Crystal & Space group & lab value & Theory & Result \\
\hline
Nb$_2$PdS$_5$ & C2/m & band gap = 0 eV (a metal, no gap) & HSE06 & calculated band gap 0.00 eV \\
LaSc$_2$P$_3$ & P$\bar{3}$m1 & - & r2SCAN & formation energy -1.67 eV per atom \\
Sc$_5$Au & C2/m & - & r2SCAN & states at Fermi level with spin-orbit coupling 0.89 per eV per atom \\
NbSe$_3$ & Cmcm & NbSe3 (P21/m): band gap = 0 eV (a metal, no gap) & HSE06 & calculated band gap 0.00 eV \\